## Ir(acac)(CO)₂* → Ir(CH₃C(O)CC(CH₃)O)(CO)₂* + H* on Ir(111) with an B precoverage of 23.0 per nm², 1.61 nm² cell, acac: acetylacetonate
r²SCAN+rVV10//rev-vdW-DF2 results
remark: the same calculation in rev-vdW-DF2 missed its lab check on clean surfaces' barriers; the layer has a lower arrangement that the search missed; the search may have missed a lower arrangement of the layer
energy barrier for the surface reaction from the adsorbed initial state: 2.50 eV
transition-state level on the energy profile, with the gas-phase reactant as zero: -0.33 eV
ETS(covered) − ETS(clean), both relative to the gas phase: 2.25 eV

## Hf(N(CH₃)₂)4(NH₂)* → Hf(N(CH₃)₂)4* + NH₂* on Hf/N-terminated HfN(100)
rev-vdW-DF2 results
remark: this method missed its lab check
energy barrier for the surface reaction from the adsorbed initial state: 1.04 eV

## elementary reaction Ni(CH₃N(CH₃)CH₂CHN(CH₃)CH₃)Cl₂* → NiCl₂* + CH₃N(CH₃)CH₂CHN(CH₃)CH₃* on the Al termination of NiAl(100)
rev-vdW-DF2 results
remark: this method missed its lab check; the saddle has no imaginary mode on a rigid slab; an earlier saddle may be higher
energy barrier for the surface reaction from the adsorbed initial state: 0.26 eV

## the reaction C2H2* → CHC* + H* on Co/Si-terminated CoSi2(110)
rev-vdW-DF2 results
remark: this method missed its lab check
energy barrier for the surface reaction from the adsorbed initial state: 1.83 eV
transition-state level on the energy profile, with the gas-phase reactant as zero: -0.82 eV

## Rh–CH₃C(O)CHC(CH₂)O bond cleavage in Rh(CH₃C(O)CHC(CH₂)O)(CO)₂*, yielding Rh(CO)₂* and CH₃C(O)CHC(CH₂)O*, on Rh(100)
rev-vdW-DF2 results
remark: this method missed its lab check
energy barrier for the surface reaction from the adsorbed initial state: 0.44 eV

## the reaction AlCl3* → AlCl2* + Cl* on Al-terminated RuAl(100) precovered with 1.9 PF3 per nm², 1.07 nm² cell
rev-vdW-DF2 results
remark: this method missed its lab check on clean surfaces' barriers
energy barrier for the surface reaction from the adsorbed initial state: 0.50 eV
transition-state level on the energy profile, with the gas-phase reactant as zero: -1.97 eV

## Cl transfer from adsorbed SiHCl₃ to the surface, leaving adsorbed SiHCl₂, on Si-terminated C54-TiSi₂(111) already bearing 3.7 N(CH₃)₂ per square nanometer, surface cell area 1.36 nm²
optB88-vdW//rev-vdW-DF2 results
remark: the same calculation in rev-vdW-DF2 missed its lab check on clean surfaces' barriers; the barrier may be too high, as the path starts above the reactants' lowest state; the surface itself rearranges; only an estimate, as no saddle converged
energy barrier for the surface reaction from the adsorbed initial state: 1.15 eV
transition-state level on the energy profile, with the gas-phase reactant as zero: 0.62 eV

## the reaction H2* → 2 H* on Al-terminated θ-CuAl2(001) precovered with 4.8 N(CH3)2 per nm², 1.46 nm² cell
r²SCAN+rVV10//rev-vdW-DF2 results
remark: the same calculation in rev-vdW-DF2 missed its lab check on clean surfaces' barriers; the surface itself rearranges; the search may have missed a lower arrangement of the layer
energy barrier for the surface reaction from the adsorbed initial state: 0.84 eV
reverse Ea relative to isolated adsorbed products: 0.87 eV
transition-state level on the energy profile, with the gas-phase reactant as zero: 0.80 eV
ETS(covered) − ETS(clean), both relative to the gas phase: 0.28 eV

## reaction cyclo[C(CC)CHCHCHCH]* → CHCHCHCHCCC* on Mo(110) precovered with 10.7 O per nm², surface cell area 1.12 nm²
rev-vdW-DF2 results
remark: this method missed its lab check on clean surfaces' barriers; the layer rearranges into a higher form than its reference, and a lower one may exist; the layer has a lower arrangement that the search missed; the barrier may be far too high, as the path may not begin at the reactant's lowest pose
energy barrier for the surface reaction from the adsorbed initial state: 1.41 eV
reverse activation barrier from the adsorbed product: 0.87 eV

## Ru(acac)3(ads) → Ru(CH₃C(O)CHC(CH₂)O)(acac)2(ads) + H(ads) on CO-precovered Ru(101̄5) (5.9 CO/nm²), 1.69 nm² cell, acac: acetylacetonate
r²SCAN+rVV10//rev-vdW-DF2 results
remark: the same calculation in rev-vdW-DF2 missed its lab check on clean surfaces' barriers
energy barrier for the surface reaction from the adsorbed initial state: 0.00 eV
ETS(covered) − ETS(clean), both relative to the gas phase: 0.79 eV

## the reaction SiH2I2* → SiHI2* + H* on Si-terminated Mo3Si(110) precovered with 8.9 Si per nm², 1.35 nm² cell
optB88-vdW//rev-vdW-DF2 results
remark: the same calculation in rev-vdW-DF2 missed its lab check on clean surfaces' barriers; DFT didn't follow the whole path
energy barrier for the surface reaction from the adsorbed initial state: 0.26 eV
transition-state level on the energy profile, with the gas-phase reactant as zero: -0.50 eV

## the reaction Si3H8* → SiH3SiH2* + SiH3* on Si-terminated MnP-type RhSi(011) (axes b < a < c) precovered with 12.6 Si per nm², 1.58 nm² cell
rev-vdW-DF2 results
remark: this method missed its lab check on clean surfaces' barriers; the search may have missed a lower arrangement of the layer
energy barrier for the surface reaction from the adsorbed initial state: 0.74 eV
reverse Ea relative to isolated adsorbed products: 1.73 eV
transition-state level on the energy profile, with the gas-phase reactant as zero: 0.15 eV